Ge4Sn3Si3C6 in Cm by PBEsol => near-Fermi-level density of states (DOS, window half-width ≈ 0.4 eV) 0.157 states/eV per atom, Ge2Si3C3–Ge2Sn3C3 mixing energy (Pm endmembers as reference) 31.02 meV per atom
TaW in P4/nmm by r2SCAN => near-Fermi-level density of states (DOS, window half-width ≈ 0.4 eV) 0.706 states/eV per atom
RhZn7 in Fm-3m, #225 by mBEEF => near-Fermi-level density of states (DOS, window half-width ≈ 0.4 eV) 0.330 states/eV per atom
Ti3Nb2Al2C3 in R-3m, #166, neutral niobium antisite on the aluminum site (NbAl), 40-atom host supercell by HSE06 => near-Fermi-level density of states (DOS, window half-width ≈ 0.4 eV) 0.320 states/eV per atom
Ta4NbWP6 in Imm2, #44 by rev-vdW-DF2 => near-Fermi-level density of states (DOS, window half-width ≈ 0.4 eV) 0.241 states/eV per atom
Pd9In2Sb in P4/mmm, #123, neutral palladium monovacancy (VPd) (site 4 of 4), 24-atom host supercell by PBEsol => near-Fermi-level density of states (DOS, window half-width ≈ 0.4 eV) 0.570 states/eV per atom
Au8Al in C2/m, #12 by v2-sregTM => near-Fermi-level density of states (DOS, window half-width ≈ 0.4 eV) 0.303 states/eV per atom
HfTiSe4 in P2/m by LDA => near-Fermi-level density of states (DOS, window half-width ≈ 0.4 eV) 0.297 states/eV per atom
PdPtSn in P-62m, #189, substitutional silver on the platinum site (AgPt), on 1 of 9 sublattice sites by HSE06 => near-Fermi-level density of states (DOS, window half-width ≈ 0.4 eV) 0.186 states/eV per atom
CoPtAl6 in Cm, #8 by rMGGAC => near-Fermi-level density of states (DOS, window half-width ≈ 0.4 eV) 0.420 states/eV per atom, spin polarization near the Fermi level -16.66 %, largest local magnetic moment (spin contribution) 1.675 Bohr magnetons
ZrIr2Cu in P4/mmm, #123, neutral zirconium monovacancy (VZr), 32-atom host supercell by r2SCAN => near-Fermi-level density of states (DOS, window half-width ≈ 0.4 eV) 0.797 states/eV per atom
Cr3Co in Pm-3n, #223, neutral chromium monovacancy (VCr), 32-atom host supercell by SOGGA11 => near-Fermi-level density of states (DOS, window half-width ≈ 0.4 eV) 1.498 states/eV per atom, spin polarization near the Fermi level 0.82 %, M_tot per cell 6.367 Bohr magnetons, largest local magnetic moment (spin contribution) 0.472 Bohr magnetons
In6N2P3Sb in Pm, #6, substitutional sulfur on the phosphorus site (SP) (site 2 of 3), on 1 of 6 sublattice sites by HISS => near-Fermi-level density of states (DOS, window half-width ≈ 0.4 eV) 0.103 states/eV per atom
Ca5As3 in P63/mcm by r2SCAN => near-Fermi-level density of states (DOS, window half-width ≈ 0.4 eV) 0.236 states/eV per atom
Pd5GaP in P4/mmm, #123 by HSE06 => near-Fermi-level density of states (DOS, window half-width ≈ 0.4 eV) 0.119 states/eV per atom
YFePd6 in P4/mmm, #123, substitutional strontium on the yttrium site (SrY), on 1 of 4 sublattice sites by HSE06 => near-Fermi-level density of states (DOS, window half-width ≈ 0.4 eV) 0.439 states/eV per atom, spin polarization near the Fermi level -30.96 %, M_tot per cell 17.9 Bohr magnetons, largest local magnetic moment (spin contribution) 3.926 Bohr magnetons
Sr2Mg5In3 in C222, #21, substitutional barium on the strontium site (BaSr), on 1 of 6 sublattice sites by PBEsol => near-Fermi-level density of states (DOS, window half-width ≈ 0.4 eV) 0.478 states/eV per atom
Sc6As2S in C2/m by optB88-vdW => near-Fermi-level density of states (DOS, window half-width ≈ 0.4 eV) 0.948 states/eV per atom
V7Rh in Im-3m, #229, substitutional platinum on the rhodium site (Pt(Rh)), on 1 of 4 sublattice sites by HSE06 => near-Fermi-level density of states (DOS, window half-width ≈ 0.4 eV) 0.874 states/eV per atom
NbMo2Si6 in C222, #21 by r2SCAN => near-Fermi-level density of states (DOS, window half-width ≈ 0.4 eV) 0.256 states/eV per atom
La2Ni4InGa3 in P-4m2, #115 by PBEsol => near-Fermi-level density of states (DOS, window half-width ≈ 0.4 eV) 0.761 states/eV per atom
HfTiN in C2/m, #12, neutral native hafnium interstitial (Hf(i)), 36-atom host supercell by HISS => near-Fermi-level density of states (DOS, window half-width ≈ 0.4 eV) 0.394 states/eV per atom
MgIrP in P2_1/c, #14, substitutional rhodium on the iridium site (RhIr), on 1 of 8 sublattice sites by HSE06 => near-Fermi-level density of states (DOS, window half-width ≈ 0.4 eV) 0.133 states/eV per atom
NbWCo6 in P-6m2, #187, neutral carbon interstitial (C(i)), 24-atom host supercell by HSE03 => near-Fermi-level density of states (DOS, window half-width ≈ 0.4 eV) 0.352 states/eV per atom, spin polarization near the Fermi level 19.99 %, M_tot per cell 14.14 Bohr magnetons, largest local magnetic moment (spin contribution) 1.327 Bohr magnetons
FePtPd2 in P4/mmm by r2SCAN => near-Fermi-level density of states (DOS, window half-width ≈ 0.4 eV) 0.750 states/eV per atom, spin polarization near the Fermi level -41.08 %, largest local magnetic moment (spin contribution) 3.514 Bohr magnetons
Mo3NiB3 in Cmcm, #63 by r2SCAN => near-Fermi-level density of states (DOS, window half-width ≈ 0.4 eV) 0.366 states/eV per atom
CrRhNi6 in P-6m2, #187, substitutional gold on the nickel site (AuNi) (site 1 of 2), on 1 of 18 sublattice sites by HSE06 (remark: doubtful: the cell isn't fully relaxed) => near-Fermi-level density of states (DOS, window half-width ≈ 0.4 eV) 0.294 states/eV per atom, spin polarization near the Fermi level -6.64 %, M_tot per cell 31.9 Bohr magnetons, largest local magnetic moment (spin contribution) 3.724 Bohr magnetons
Y4AuAg3 in P4/mmm, #123 by r2SCAN => near-Fermi-level density of states (DOS, window half-width ≈ 0.4 eV) 0.664 states/eV per atom
Sr2Pd4Ga3Al in P-4m2, #115, neutral palladium antisite on the gallium site (PdGa) (4-fold site), 40-atom host supercell by r2SCAN => near-Fermi-level density of states (DOS, window half-width ≈ 0.4 eV) 0.481 states/eV per atom
Ba9In4N in P-1, #2 by rev-vdW-DF2 => near-Fermi-level density of states (DOS, window half-width ≈ 0.4 eV) 0.999 states/eV per atom
RuFeP2 in Pmc21 by MS-PBEl => near-Fermi-level density of states (DOS, window half-width ≈ 0.4 eV) 0.342 states/eV per atom, spin polarization near the Fermi level -23.54 %, largest local magnetic moment (spin contribution) 0.335 Bohr magnetons
VRuCoSi3 in R3m, #160, substitutional platinum on the ruthenium site (Pt(Ru)), on 1 of 4 sublattice sites by HSE06 => near-Fermi-level density of states (DOS, window half-width ≈ 0.4 eV) 0.387 states/eV per atom